| crystal | theory | remark | result |
|---|---|---|---|
| As on Se's site in free-standing monolayer 1T-SnSe2 | r²SCAN+rVV10 | not checked against measurements | charge-neutral formation energy, solid As and solid Se references 1.93 eV |
| La substituting for Mo in free-standing monolayer 2H-MoSe2 | DFT-HSE06 | not checked against measurements | formation energy when neutral (from double-hcp La and bcc Mo) 1.55 eV |